formula & system & method & remark & result \\
\hline
reaction cyclo[C(CH2CH3)(O)CHCHCHCHCH]* → PhEt* + O* on Ru(0001) & PhEt: ethylbenzene & rev-vdW-DF2 & this method missed its lab check & E$_{a}$ from the adsorbed reactant 0.35 eV \\
elementary step MoOCl$_{3}$* + * → MoOCl$_{2}$* + Cl* on Mo(110) & - & r2SCAN+rVV10//rev-vdW-DF2 & the same calculation in rev-vdW-DF2 missed its lab check; it probably has a faster way to split & E$_{a}$ from the adsorbed reactant 0.24 eV; energy of the activated complex relative to the reactant in the gas phase -5.58 eV \\